Simulation summary

| Compound | Symmetry | System | Functional | Remark | Result |
|---|---|---|---|---|---|
| Ba3LaTe4 | Cmmm | Ca substituting for Ba (site 1 of 2), 1 in 12 | vdW-DF-cx | - | mean density of states in a window of roughly ±0.4 eV centred on E<sub>F</sub> 0.467 states/eV per atom |
| CuAg<sub>2</sub>SbSe<sub>4</sub> | I-42m | silver-site lithium, 1 of 8 replaced | BEEF-vdW | - | mean density of states in a window of roughly ±0.4 eV centred on E<sub>F</sub> 0.398 states/eV per atom |
| AuBaGe | P6<sub>3</sub>/mmc | neutral antisite gold on the germanium sublattice, periodic cell with 24 atoms | DFT-HSE06 | - | mean density of states in a window of roughly ±0.4 eV centred on E<sub>F</sub> 0.522 states/eV per atom |
| MnFe5Co2 | Cmm2 | - | DFT-HSE06 | - | calculated bandgap 0.00 eV |
| TlLiSe<sub>2</sub>(110) surface | I-42d | 6.3-Å-thick slab | WC | - | valence band maximum below the vacuum level 5.66 eV |
| InZn<sub>2</sub>Y<sub>2</sub> | P4/mbm | yttrium-site lutetium, 1 of 12 replaced | HSE03 | - | mean density of states in a window of roughly ±0.4 eV centred on E<sub>F</sub> 0.595 states/eV per atom |
| Ga<sub>5</sub>VTi<sub>4</sub>(101) surface | P4/mmm | 8.1-Å-thick slab | DFT-r2SCAN | doubtful | work function 4.14 eV |
| Mg<sub>5</sub>Sb(100) surface | Cmmm | 11.1-Å-thick slab | DFT-PBEsol | - | surface energy σ 0.66 J m⁻² |
| NiPt<sub>6</sub>W | P4/mmm | platinum-site aluminum (next to 8 Pt and 4 W), 1 of 24 replaced | HISS | doubtful: the cell isn't fully relaxed | mean density of states in a window of roughly ±0.4 eV centred on E<sub>F</sub> 0.347 states/eV per atom; spin polarization near the Fermi level -22.93 %; net spin magnetisation per cell 4.454 μ_B; maximum atom-resolved spin moment 0.995 μ_B |
| Ni<sub>2</sub>Ta<sub>3</sub>Ru<sub>3</sub> | P4mm | - | r2SCAN+rVV10 | - | mean density of states in a window of roughly ±0.4 eV centred on E<sub>F</sub> 1.007 states/eV per atom |
| K2Hg2AsSb | P3m1 | neutral K interstitial, 24-atom cell, from the pure elements | DFT-PBEsol | - | formation enthalpy 0.51 eV |
| AlGaBSb<sub>3</sub> | Imm2 | - | PET-OMAD-S (machine-learned potential) | - | G<sub>Hill</sub> 32.48 GPa; VRH Young's modulus 82.79 GPa; Poisson's ratio (Hill) 0.275; isotropic aggregate V<sub>P</sub> 4.451 km s⁻¹; shear sound speed (polycrystalline) 2.481 km s⁻¹; Debye temperature Θ<sub>D</sub> from the average sound velocity 282.0 K |